First-principles data

polar orthorhombic (Pca21) Hf0.5Zr0.5O2 with Y on 3.12% of the cation sites and Ta on 3.12% of the cation sites, stress-free, one quasi-random Hf15Zr15YTaO64 cell by DFT (LDA) (remark: not checked against measurements) → isotropic aggregate bulk modulus, (KV + KR)/2 229 GPa, Hill-averaged shear modulus 114 GPa
tetragonal (P42/nmc) ZrO2 with Sr on 3.12% of the cation sites and W on 3.12% of the cation sites, stress-free, one quasi-random Zr30SrWO64 cell by r²SCAN+rVV10 (remark: not checked against measurements) → isotropic aggregate bulk modulus, (KV + KR)/2 174 GPa, Hill-averaged shear modulus 63 GPa
monoclinic (P21/c) Hf0.5Zr0.5O2 with Cr on 18.8% of the cation sites and compensating vacancies on 4.69% of the O sites, stress-free, one quasi-random Hf13Zr13Cr6O61 cell by r²SCAN+rVV10 (remark: not checked against measurements; the atoms moved further after the cell was relaxed, which leaves some stress) → isotropic aggregate bulk modulus, (KV + KR)/2 184 GPa, Hill-averaged shear modulus 83 GPa
polar o-Hf0.5Zr0.5O2 with 3.12% of the cations replaced by Si, fully relaxed, single Zr16Hf15SiO64 SQS by DFT-r2SCAN (remark: not checked against measurements) → isotropic aggregate bulk modulus, (KV + KR)/2 209 GPa, Hill-averaged shear modulus 108 GPa
polar orthorhombic HfO2 (space group Pca2_1) with 3.12% of the cations replaced by In and 3.12% by Nb, fully relaxed, single Hf30InNbO64 SQS by DFT (LDA) (remark: not checked against measurements) → isotropic aggregate bulk modulus, (KV + KR)/2 235 GPa, Hill-averaged shear modulus 118 GPa
tetragonal (P42/nmc) HfO2 with uncompensated vacancies on 1.56% of the O sites, stress-free, Hf32O63 cell by r²SCAN+rVV10 (remark: not checked against measurements) → isotropic aggregate bulk modulus, (KV + KR)/2 208 GPa, Hill-averaged shear modulus 70 GPa
aluminum- and yttrium-doped Pca2_1 Hf0.5Zr0.5O2 with the two dopants on 3.12% and 3.12% of the cation sites respectively and 1.56% of the O sites vacant for charge compensation, fully relaxed, single Hf15Zr15AlYO63 SQS by r²SCAN+rVV10 (remark: not checked against measurements) → isotropic aggregate bulk modulus, (KV + KR)/2 207 GPa, Hill-averaged shear modulus 103 GPa
polar orthorhombic (Pca21) ZrO2 with Sc on 6.25% of the cation sites and F on 3.12% of the anion sites, stress-free, one quasi-random Zr30Sc2O62F2 cell by DFT-PBEsol (remark: not checked against measurements) → isotropic aggregate bulk modulus, (KV + KR)/2 203 GPa, Hill-averaged shear modulus 101 GPa
ZrO2 (polar orthorhombic Pca2₁) doped with Cd on 3.12% of the cation sublattice and charge-balanced by vacancies on 1.56% of O sites, fully relaxed, single Zr31CdO63 SQS by DFT-r2SCAN (remark: not checked against measurements) → isotropic aggregate bulk modulus, (KV + KR)/2 201 GPa, Hill-averaged shear modulus 99 GPa
polar orthorhombic (Pca21) Hf0.5Zr0.5O2 with Y on 6.25% of the cation sites, compensating vacancies on 1.56% of the O sites and uncompensated vacancies on 1.56% of the O sites, stress-free, one quasi-random Hf15Zr15Y2O62 cell by DFT (LDA) (remark: not checked against measurements) → isotropic aggregate bulk modulus, (KV + KR)/2 220 GPa, Hill-averaged shear modulus 103 GPa
polar orthorhombic Hf0.5Zr0.5O2 (space group Pca2_1) with 9.38% of the cations replaced by Ga and 9.38% by V, fully relaxed, single Hf13Zr13Ga3V3O64 SQS by DFT-PBEsol (remark: not checked against measurements) → isotropic aggregate bulk modulus, (KV + KR)/2 162 GPa, Hill-averaged shear modulus 71 GPa
polar orthorhombic (Pca21) ZrO2 with Y on 12.5% of the cation sites and W on 6.25% of the cation sites, stress-free, one quasi-random Zr26Y4W2O64 cell by DFT-PBEsol (remark: not checked against measurements) → isotropic aggregate bulk modulus, (KV + KR)/2 182 GPa, Hill-averaged shear modulus 91 GPa
polar orthorhombic (Pca21) Hf0.5Zr0.5O2 with Sn on 18.8% of the cation sites, stress-free, one quasi-random Hf13Zr13Sn6O64 cell by r²SCAN+rVV10 (remark: not checked against measurements; uncertain, as one strain is very soft) → isotropic aggregate bulk modulus, (KV + KR)/2 150 GPa, Hill-averaged shear modulus 100 GPa
polar orthorhombic (Pca21) HfO2 with Al on 12.5% of the cation sites and F on 6.25% of the anion sites, stress-free, one quasi-random Hf28Al4O60F4 cell by r²SCAN+rVV10 (remark: not checked against measurements; a more distorted form of the stress-free polar phase is lower; uncertain, as one strain is very soft) → isotropic aggregate bulk modulus, (KV + KR)/2 178 GPa, Hill-averaged shear modulus 96 GPa
polar orthorhombic Hf0.5Zr0.5O2 (space group Pca2_1) with 3.12% of the cations replaced by Lu and 3.12% by Ta, fully relaxed, single Hf15Zr15LuTaO64 SQS by DFT-r2SCAN (remark: not checked against measurements) → isotropic aggregate bulk modulus, (KV + KR)/2 210 GPa, Hill-averaged shear modulus 111 GPa
HfO2, polar orthorhombic Pca21 structure, O sublattice 4.69% vacant with no charge compensation, fully relaxed Hf32O61 supercell by r²SCAN+rVV10 (remark: not checked against measurements) → isotropic aggregate bulk modulus, (KV + KR)/2 214 GPa, Hill-averaged shear modulus 117 GPa
ZrO2 (polar orthorhombic Pca2₁) doped with Lu on 18.8% of the cation sublattice and charge-balanced by vacancies on 4.69% of O sites, fully relaxed, single Zr26Lu6O61 SQS by DFT-r2SCAN (remark: not checked against measurements; the polar phase is strongly distorted) → isotropic aggregate bulk modulus, (KV + KR)/2 190 GPa, Hill-averaged shear modulus 82 GPa
polar orthorhombic (Pca21) ZrO2 with Sn on 18.8% of the cation sites, stress-free, one quasi-random Zr26Sn6O64 cell by DFT (LDA) (remark: not checked against measurements; uncertain, as one strain is very soft) → isotropic aggregate bulk modulus, (KV + KR)/2 180 GPa, Hill-averaged shear modulus 100 GPa
polar orthorhombic (Pca21) ZrO2 with Al on 12.5% of the cation sites and Nb on 12.5% of the cation sites, stress-free, one quasi-random Zr24Al4Nb4O64 cell by r²SCAN+rVV10 (remark: not checked against measurements; uncertain, as one strain is very soft) → isotropic aggregate bulk modulus, (KV + KR)/2 159 GPa, Hill-averaged shear modulus 79 GPa
vacancy-compensated, anion-doped Pca2₁ Hf0.5Zr0.5O2 with N on 3.12% of anion sites and 1.56% of O sites empty, fully relaxed, single Hf16Zr16O61N2 SQS by DFT-r2SCAN (remark: not checked against measurements) → isotropic aggregate bulk modulus, (KV + KR)/2 217 GPa, Hill-averaged shear modulus 108 GPa
polar orthorhombic ZrO2 (space group Pca2_1) with 12.5% of the cations replaced by In and 12.5% by Nb, fully relaxed, single Zr24In4Nb4O64 SQS by DFT (LDA) (remark: not checked against measurements) → isotropic aggregate bulk modulus, (KV + KR)/2 204 GPa, Hill-averaged shear modulus 102 GPa
ZrO2 (polar orthorhombic Pca2₁) doped with Sm on 12.5% of the cation sublattice and charge-balanced by vacancies on 3.12% of O sites, fully relaxed, single Zr28Sm4O62 SQS by DFT-PBEsol (remark: not checked against measurements; a more distorted form of the stress-free polar phase is lower) → isotropic aggregate bulk modulus, (KV + KR)/2 199 GPa, Hill-averaged shear modulus 83 GPa
ZrO2 (polar orthorhombic Pca2₁) doped with In on 6.25% of the cation sublattice and charge-balanced by vacancies on 1.56% of O sites, fully relaxed, single Zr30In2O63 SQS by DFT-PBEsol (remark: not checked against measurements) → isotropic aggregate bulk modulus, (KV + KR)/2 205 GPa, Hill-averaged shear modulus 96 GPa
monoclinic (P21/c) Hf0.5Zr0.5O2 with Se on 3.12% of the anion sites, fully relaxed, single Hf16Zr16O62Se2 SQS by r²SCAN+rVV10 (remark: not checked against measurements) → isotropic aggregate bulk modulus, (KV + KR)/2 181 GPa, Hill-averaged shear modulus 94 GPa
tetragonal P42/nmc phase of Hf0.5Zr0.5O2 with Al (3.12% of cation sites) and Sc (3.12% of cation sites), charge-balanced by vacancies on 1.56% of the O sublattice, fully relaxed, single Hf15Zr15AlScO63 SQS by r²SCAN+rVV10 (remark: not checked against measurements; the tetragonal cell is distorted, and is tetragonal only on average) → isotropic aggregate bulk modulus, (KV + KR)/2 188 GPa, Hill-averaged shear modulus 59 GPa
tetragonal (P42/nmc) Hf0.5Zr0.5O2 with Y on 12.5% of the cation sites, Ce on 6.25% of the cation sites and compensating vacancies on 3.12% of the O sites, stress-free, one quasi-random Hf13Zr13Y4Ce2O62 cell by r²SCAN+rVV10 (remark: not checked against measurements; the tetragonal cell is distorted, and is tetragonal only on average; nearer to cubic than to tetragonal) → isotropic aggregate bulk modulus, (KV + KR)/2 214 GPa, Hill-averaged shear modulus 87 GPa
polar orthorhombic ZrO2 (space group Pca2_1) with 3.12% of the cations replaced by Lu and 3.12% by Ta, fully relaxed, single Zr30LuTaO64 SQS by DFT (LDA) (remark: not checked against measurements) → isotropic aggregate bulk modulus, (KV + KR)/2 223 GPa, Hill-averaged shear modulus 110 GPa
polar orthorhombic (Pca21) HfO2 with Ba on 9.38% of the cation sites and compensating vacancies on 4.69% of the O sites, stress-free, one quasi-random Hf29Ba3O61 cell by r²SCAN+rVV10 (remark: not checked against measurements; a more distorted form of the stress-free polar phase is lower) → isotropic aggregate bulk modulus, (KV + KR)/2 175 GPa, Hill-averaged shear modulus 92 GPa
polar o-HfO2 with 50% of the cations replaced by Zr, fully relaxed, single Hf16Zr16O64 SQS by DFT (LDA) (remark: not checked against measurements) → isotropic aggregate bulk modulus, (KV + KR)/2 232 GPa, Hill-averaged shear modulus 116 GPa
aluminum- and titanium-doped Pca2_1 HfO2 with the two dopants on 12.5% and 6.25% of the cation sites respectively and 3.12% of the O sites vacant for charge compensation, fully relaxed, single Hf26Al4Ti2O62 SQS by DFT-PBEsol (remark: not checked against measurements; the polar phase is strongly distorted; uncertain, as one strain is very soft) → isotropic aggregate bulk modulus, (KV + KR)/2 165 GPa, Hill-averaged shear modulus 72 GPa
polar orthorhombic (Pca21) HfO2 with In on 6.25% of the cation sites and Nb on 6.25% of the cation sites, stress-free, one quasi-random Hf28In2Nb2O64 cell by DFT-PBEsol (remark: not checked against measurements) → isotropic aggregate bulk modulus, (KV + KR)/2 211 GPa, Hill-averaged shear modulus 108 GPa
Hf0.5Zr0.5O2 in the tetragonal P42/nmc structure with Lu replacing 18.8% of the cations, charge-balanced by vacancies on 4.69% of the O sites, fully relaxed, single Hf13Zr13Lu6O61 SQS by r²SCAN+rVV10 (remark: not checked against measurements; nearer to cubic than to tetragonal) → isotropic aggregate bulk modulus, (KV + KR)/2 193 GPa, Hill-averaged shear modulus 71 GPa